Computed values

r²SCAN run on TaFe2 (space group I4/mmm) finished: density = 11.91 g/cm3, decomposition energy (negative if stable) = 42 meV per atom, atomization energy per atom = 5.80 eV per atom, DOS at the Fermi level = 0.45 per eV per atom
r²SCAN run on NaBiTeS (space group R3m) finished: cell volume per atom = 28.2 Å^3/atom
HSE run on gallium sesquitelluride (space group Cc, #9) finished: calculated energy gap = 1.35 eV; vs expt.: Ga2Te3 (F-43m): band gap 1.1 eV (298 K)
r²SCAN run on SmMo2Si2C (space group P4/mmm, #123) (remark: 4f levels left out) finished: calculated energy gap = 0.00 eV